Simulation summary

crystal & symmetry & system & method & remark & result \\
\hline
monoclinic ZrO2 & - & substitutional Mg on the Zr site next to substitutional C on the O site, C1-symmetric defect at the 3-fold O site, q = +4 & DFT (r2SCAN) & - & ⟨d(C–O)⟩ over 2 O neighbors of the defect C 1.266 Å; net spin magnetic moment 0 Bohr magnetons \\
bixbyite In2O3 & Ia-3 & Al on In's site next to C on O's site, charge +4, C1 symmetry & RPBE at r2SCAN's lattice & further local modes may be missing & ⟨d(C–O)⟩ over 2 O neighbors of the defect C 1.287 Å; ⟨d(Al–O)⟩ over 3 O neighbors of the defect Al 1.776 Å \\